When amorphous HfO$_{2}$-SrO-La$_{2}$O$_{3}$-BaO (24.4 mol% SrO, 11.1 mol% La$_{2}$O$_{3}$ and 11.1 mol% BaO, balance HfO$_{2}$) is calculated with r²SCAN+rVV10 (remark: a learned potential made the glass), the κ$_{min}$ (Cahill-Pohl, 300 K) is 0.71 W/mK, the high-T Cahill-Watson-Pohl minimum thermal conductivity is 0.76 W/mK, the longitudinal wave velocity is 4.21 km/s and the transverse sound velocity is 2.17 km/s.